PBEsol predicts that a 2D sheet of Sn<sub>2</sub>Pt<sub>2</sub>Se<sub>3</sub>S<sub>5</sub> has an alloy formation energy referenced to the corresponding SnPtS<sub>4</sub> and SnPtSe<sub>4</sub> sheets of 14.96 meV/atom.